Simulation summary

- clean amorphous InGaZnO<sub>4</sub>, surface Zn atom (bonded to 3 O, and to S of the adsorbate; 1.5 Å below the adsorbate-free surface's top heavy atom; one of 2 alike) beside reacted EtSH (split into C2H5S (on Zn) and H (on O)), adsorbed at an areal density of 0.86/nm²: PBEsol ΔSCF on r2SCAN+rVV10 geometries (remark: its lab check passed, but had no case like this; one small patch, and a learned potential made the glass; other products may be lower) Zn 2p3/2 CLS relative to the substrate component 0.18 eV